Simulation summary

1. baddeleyite-type HfO2, N at the O position neighboring Cu in an interstitial position, ground-state configuration in each charge state: DD-r2SCAN (remark: not checked against measurements) lowest principal value of the elastic dipole (positive if it expands the crystal) (charge 0) 6.7 eV, middle principal value of the elastic dipole (positive if it expands the crystal) (charge 0) 9.4 eV, highest principal value of the elastic dipole (positive if it expands the crystal) (charge 0) 15.1 eV
2. W(NtBu)2(NMe2)2 adsorbed on TiN(111), with a full layer of O in the places of the next N, and H on one O in three, molecular adsorption, coverage 0.62 nm⁻²: r2SCAN+rVV10 (remark: an idealized termination; at best metastable, as a reacted form is lower in r2SCAN+rVV10) deformation energy of the surface 0.11 eV, deformation energy of the adsorbate 0.28 eV, interaction energy of the deformed adsorbate and surface -1.73 eV, nonlocal dispersion term of the adsorption energy -0.89 eV
3. AB-type thermal ALD process (A = Ir(Me-amd)(CO)2, B = SiH4) for IrSi on Si-terminated IrSi(011) in the b < a < c setting, doses: 10 Pa for 2 s then 100 Pa for 10 s, with 5 s purges, Me-amd: N,N'-dimethylacetamidinate: a mean-field microkinetic model on RPBE//rev-vdW-DF2 (worse than guessing on published processes) (remark: this model missed its lab check; growth from the precursor alone may be false; the precursor already loosens a ligand as it lands; the model has no sink for the precursor's carbon, so any that stays limits growth; unlimited, CVD-like growth from an endless supply of gas, off the film's composition, with solid C favoured) net Ir growth per cycle (400 °C) 27 atoms/nm², net Si growth per cycle (400 °C) 45 atoms/nm²
4. gaseous Zr2(C6H18N4Si)2(NMe2)4 in the saturated vapor over solid Zr2(C6H18N4Si)2(NMe2)4 (C6H18N4Si has SMILES CN(C)[Si]([N-2])(N(C)C)N(C)C), molecular solid, space group: C2/c, formula units per primitive cell: 2: rev-vdW-DF2 (remark: this method missed its lab check on differences between like compounds; melting and decomposition are ignored; this method overstates metal-organics' vapor pressures, on average over tenfold; this functional's sublimation energies depend on the pseudopotentials) mole fraction (at the temperature where the vapor pressure is 1 Torr) 1
5. La4Sb3 (I-43d), r²SCAN geometry: r2SCAN+SOC + Boltzmann transport with a constant relaxation time (remark: the same calculation in r2SCAN missed its lab check on Hall coefficients for a constant mean free path; without dispersion, so weakly bound layers or chains may lie too far apart; the mean Hall coefficient's sign depends on the scattering that is assumed) ordinary weak-field Hall coefficient at 295 K (negative if electron-like) 0.701 ×10⁻¹⁰ m³/C
6. a-SiO2 with an OH site density of 4.1 sites/nm², bis(2,4-dimethylpentadienyl)ruthenium adsorbed on a full inhibitor layer of (dimethylamino)trimethylsilane (bound by SiMe3(NMe2) + H* → SiC3H9* + C2H7N; 2.8 per nm²), 1.45 nm² slab cell, gas phase at 10 Pa: transition-state theory on HSE06-D3(BJ)//r2SCAN+rVV10 (remark: not checked against measurements; one patch of a glass that a learned potential made; the slab has a lower form; with estimated vibrations) log10 of the equilibrium fractional coverage by the intact molecule, ignoring reactions (250 °C) -9.7
7. N vacancy close to the Si(001)/Si4O5N2 interface, site in the amorphous Si4O5N2 film, 0.1 Å off interface 2, CN = 3 (Si): HISS (remark: one site in one model; the defect moves or rebonds away from this site; includes a wider rearrangement of the stack; the same calculation in HSE06 missed its lab check) transition level above valence band of Si (+1/-1) 1.19 eV
8. Ir(CH3)F5 + H → IrF5 + CH4 reaction with all species adsorbed on Al/Ir-terminated IrAl(110): optB88-vdW//rev-vdW-DF2 (remark: the same calculation in rev-vdW-DF2 missed its lab check; only an estimate, as no saddle converged) activation barrier from the separately adsorbed reactants 1.17 eV
9. Si3Ge (space group P-4m2) in which Al replaces 6.25% of the Ge atoms (7.5×10²⁰ cm⁻³), long-range-ordered alloy, regularly spaced neutral dopants, constrained to the pristine r2SCAN cell: r²SCAN (remark: not checked against measurements) mean linear lattice strain if the cell were freed 0.080 %, lattice strain along c if the cell were freed 0.166 %, lattice strain perpendicular to c if the cell were freed 0.037 %, linear lattice strain per dopant density 1.06 Å³, theoretical change in the band gap from the dopants' lattice strain alone -0.001 eV
10. non-crystalline In-Ga oxide of metal composition In:Ga = 1:1, O atom (bonded to 3 Ga at 1.82 to 1.93 Å), no defects, quench #1: HSE06 on r2SCAN geometries (remark: such values missed their lab check; a learned potential made the glass) quadrupole coupling C_Q of ¹⁷O 5.43 MHz
11. N2H4 on a β-Si3N4(0001) substrate with NH2 and NH areal densities of 6.0 and 6.0 nm⁻², respectively, molecular adsorption, coverage 0.67 nm⁻²: ωB97M-V//r2SCAN+rVV10 (remark: not checked against measurements) adsorption energy (negative if bound) -0.41 eV
12. atomic O adsorbed on Rh(111) precovered with 6.0 CO per nm², 1.01 nm² cell: r2SCAN+rVV10//rev-vdW-DF2 (remark: the same calculation in rev-vdW-DF2 missed its lab check on clean surfaces; the slab's lower magnetic state isn't used) formation energy (against H2O(g) and H2(g)) 0.52 eV, change in adsorption energy from the clean surface (positive if weaker) 0.36 eV
13. solid Cu2(C7H12N3)2 (C7H12N3 has SMILES C1CN=C2[N-]CCCN2C1), molecular solid, space group: P21/c, formula units per primitive cell: 2: PBE0-D4//rev-vdW-DF2 (remark: the same calculation in rev-vdW-DF2 missed its lab check on differences between like compounds; melting and decomposition are ignored; this method overstates metal-organics' vapor pressures, on average over tenfold; a very soft mode may overstate the entropy and pressure) log10 of the vapor pressure in Pa (25 °C) -10.4, log10 of the vapor pressure in Pa (250 °C) 1.5, log10 of the vapor pressure in Pa (300 °C) 2.8, log10 of the vapor pressure in Pa (350 °C) 4.0, sublimation temperature at a vapor pressure of 1 Torr 545 K
14. amorphous InGaZnO4, O atom (bonded to 2 In, 1 Ga and 1 Zn; 3.65 Å from the defect) at interstitial H (charge -1; as a hydroxyl; nearest metals Zn at 2.4 Å, Ga at 2.7 Å, In at 2.8 Å, In at 2.9 Å and Zn at 3.3 Å): HSE06 on r2SCAN geometries (remark: such values missed their lab check; a learned potential made the glass; metals trap two of the electrons, and in HSE06 such forms are almost never as stable as charge +1; includes a lasting rearrangement of the glass) quadrupole coupling C_Q of ¹⁷O -2.13 MHz
15. perovskite compound BaZrO3, unstressed I4/mcm structure, pseudo-cubic axes ordered a ≤ b ≤ c: PBEsol (remark: the same calculation in PBEsol on the r2SCAN+rVV10 structure missed its lab check; its symmetry isn't settled) optical permittivity along a 4.93, optical permittivity along b 4.93, optical permittivity along c 4.98
16. surface reaction AlFI_ads → AlF_ads + I_ads on CoAl(110), Al/Co termination: rev-vdW-DF2 (remark: this method missed its lab check; a bond is so stretched that an adsorbate may be little more than its pieces) activation barrier from the adsorbed reactant 0.21 eV
17. BH3 adsorbate on Mo(321): r2SCAN+rVV10//rev-vdW-DF2 (remark: the same calculation in rev-vdW-DF2 missed its lab check) adsorption energy (negative if bound) -3.12 eV
18. gas-phase reaction InI3 → InI2 + I: a collision-limit estimate on ωB97M(2)//PBE0-D3(BJ) (remark: not checked against measurements) log10 of an upper bound on the high-pressure rate constant in s⁻¹ (200 °C) -10.7, log10 of an upper bound on the high-pressure rate constant in s⁻¹ (300 °C) -5.8, log10 of an upper bound on the high-pressure rate constant in s⁻¹ (400 °C) -2.3
19. AlN, Ag at the Al position, ground-state configuration in each charge state: HSE06 (remark: not checked against measurements) lowest principal value of the elastic dipole (positive if it expands the crystal) (charge -1, Fermi level at the valence band top) 3.8 eV, middle principal value of the elastic dipole (positive if it expands the crystal) (charge -1, Fermi level at the valence band top) 18.1 eV, highest principal value of the elastic dipole (positive if it expands the crystal) (charge -1, Fermi level at the valence band top) 18.1 eV
20. AlN (wurtzite), Ca content 8.33% and Zr content 8.33% of cation sites, cell and ions relaxed to zero stress, single Al40Ca4Zr4N48 SQS cell: PBEsol static permittivity perpendicular to c (at fixed strain) 9.57, static permittivity along c (at fixed strain) 12.11
21. Ba-doped SrTiO3 perovskite (1 Ba replacing Sr per 4 f.u.), (001) film at -3% biaxial strain, space group Cmm2, pseudocubic axes a ≤ b: PBEsol on r2SCAN+rVV10 geometries (remark: not checked against measurements; for one orientation of the dopants) mean Born effective charge of Ti along a 7.17 e, mean Born effective charge of Ti along b 7.04 e, mean Born effective charge of Ti along c 5.29 e, mean Born effective charge of O along a -3.25 e, mean Born effective charge of O along b -3.21 e, mean Born effective charge of O along c -2.67 e
22. AlN (wurtzite), La content 33.3% of cation sites, (0001) film, equibiaxial strain -2%, one SQS realization, cell contents Al32La16N48: LDA (remark: the same calculation in r2SCAN+rVV10 missed its lab check) electromechanical coupling kt² 2.2 %
23. amorphous phase of In-Ga-Zn-O with 10:1:1 cation stoichiometry, Zn atom (neighbours O at 1.95, 2.01 and 2.03 Å; H at 1.61 Å; nearest metal Ga at 2.91 Å; 1.61 Å from the defect) at an O vacancy holding two H (charge 0; as two H on metals; the missing O was bonded to 2 In, 1 Ga and 1 Zn; nearest metals Ga at 2.2 Å, Zn at 2.2 Å, In at 2.2 Å, In at 2.3 Å and In at 3.6 Å): HSE06 on r2SCAN geometries (remark: such values missed their lab check; a learned potential made the glass) quadrupole coupling C_Q of ⁶⁷Zn -17.1 MHz, field-gradient asymmetry η 0.81
24. amorphous In-Ga-Zn oxide (In:Ga:Zn = 2:1:2), In atom (neighbours O at 2.06, 2.09, 2.12, 2.17 and 2.29 Å; nearest metal In at 3.00 Å; 2.29 Å from the defect) at an O vacancy (charge +1; the missing O was bonded to 2 In and 2 Zn; nearest metals In at 2.3 Å, In at 2.3 Å, Zn at 2.7 Å, Zn at 3.1 Å and In at 3.7 Å): r²SCAN (remark: not checked against measurements; a learned potential made the glass; it may ionize in a larger cell; this method's Ga and In couplings were 30 to 70% too small in two measured radicals; the isotropic part lacks core polarization; this form is never the stable one in HSE06) isotropic ¹¹⁵In hyperfine coupling 253 MHz, principal ¹¹⁵In hyperfine value (smallest in size) 248 MHz, principal ¹¹⁵In hyperfine value (middle in size) 249 MHz, principal ¹¹⁵In hyperfine value (largest in size) 262 MHz
25. gas-phase reaction Al(NiPr2)3 → AlH(NiPr2)2 + iPrN=CMe2: ωB97M-V//PBE0-D3(BJ) (remark: not checked against measurements) activation enthalpy at 298 K (one step) 137.7 kJ/mol, Gibbs energy of activation at 298 K and 1 bar (one step) 142 kJ/mol, Gibbs energy of activation at 500 K and 1 bar (one step) 145 kJ/mol, Gibbs energy of activation at 700 K and 1 bar (one step) 147 kJ/mol
26. SiMe3(OMe) adsorbed on hydroxylated α-Al2O3(0001), with 15.3 bridging OH per nm², molecular adsorption, coverage 0.73 nm⁻²: HSE06-D3//r2SCAN+rVV10 (remark: not checked against measurements) adsorption energy (negative if bound) -0.80 eV
27. SiO2 on Si(001) (model 3), Si dangling bond (backed by three Si, a model of the Pb1 centre) (charge 0; spin moment 1 μB; 1.1 Å into the Si from the interface; nearest its centre are Si at 0.0 Å, Si at 2.3 Å and Si at 2.3 Å) in a stack: PBEsol on HSE06 geometries (remark: atoms' shifts narrowly missed their lab check; one small model of the interface) initial-state O 1s binding-energy shift caused by the defect (one atom 3.5 Å from the defect's centre) 0.03 eV, initial-state Si 2p binding-energy shift caused by the defect (one atom 3.6 Å from the defect's centre) 0.03 eV, initial-state Si 2p binding-energy shift caused by the defect (one atom 3.8 Å from the defect's centre) -0.01 eV, initial-state Si 2p binding-energy shift caused by the defect (mean over 4 atoms 3.9 Å from the defect's centre) 0.00 eV, initial-state O 1s binding-energy shift caused by the defect (one atom 4.0 Å from the defect's centre) 0.00 eV
28. vacancy-compensated Lu-doped Hf0.5Zr0.5O2 (monoclinic, P21/c) with 18.8% Lu on cation sites and 4.69% vacancies on O sites, cell and ions relaxed to zero stress, single Hf13Zr13Lu6O61 SQS cell: HSE06 (remark: not checked against measurements; the monoclinic phase is strongly distorted) shortest edge of the pseudocubic cell 5.189 Å, middle edge of the pseudocubic cell 5.193 Å, longest edge of the pseudocubic cell 5.332 Å
29. gas-phase dissociative electron attachment e⁻ + Ir(EtCp)(CO)2 → Ir(EtCp)(CO)⁻ + CO: ωB97M-V//ωB97X-D3(BJ) (remark: not checked against measurements) thermochemical threshold energy at 0 K 1.29 eV
30. non-crystalline In-Zn oxide of metal composition In:Zn = 1:1, O atom (bonded to 2 In and 2 Zn; 3.34 Å from the defect) at an O vacancy (charge 0; the missing O was bonded to 2 In and 2 Zn; nearest metals Zn at 1.6 Å, In at 2.0 Å, Zn at 2.1 Å, In at 2.3 Å and Zn at 3.4 Å): r²SCAN (remark: not checked against measurements; a learned potential made the glass; it may ionize in a larger cell; with the core hole its sign may differ) initial-state O 1s binding-energy shift (relative to its element's mean in the defect-free film) 0.29 eV, initial-state O 1s binding-energy shift (relative to the same atom without the defect) -0.09 eV
31. YCu2Si2 (I4/mmm): r2SCAN+SOC (remark: not checked against measurements) squared Drude plasma energy (along a) 25.6 eV², squared Drude plasma energy (along c) 25.5 eV²
32. ScNi4Sn (F-43m), r²SCAN geometry: r2SCAN + Boltzmann transport with a constant mean free path (remark: not checked against measurements) transverse orbital magnetoresistance Δρ/ρ (averaged over three axes, with field times mean free path at 100 T nm) 2.2 %, transverse orbital magnetoresistance Δρ/ρ (averaged over three axes, with field times mean free path at 1000 T nm) 43 %, longitudinal orbital magnetoresistance Δρ/ρ (averaged over three axes, with field times mean free path at 100 T nm) 1.2 %, longitudinal orbital magnetoresistance Δρ/ρ (averaged over three axes, with field times mean free path at 1000 T nm) 19 %